DFT results

When the initial uptake of MoOCl4 with no inhibitor on Ge(100)-(2×1), with one H on each dimer atom versus amorphous SiO2 with 4.1 OH per nm² (precursor at 10 Pa) is calculated with transition-state theory on rev-vdW-DF2//r2SCAN+rVV10 (no better than guessing on published processes) (remark: this method missed its lab check on sticking probabilities; first steps on ideal surfaces, not a film's selectivity; one patch of a glass that a learned potential made; the limits are for a further step that takes 1 s or no time; the slab has a lower form; this approach missed its lab check on selectivity; uptake on H-terminated Ge may be too low), the lower limit of log10 of the uptake rate on H-terminated Ge over that on SiO2 (250 °C) is -2.7 and the upper limit of log10 of the uptake rate on H-terminated Ge over that on SiO2 (250 °C) is -1.4.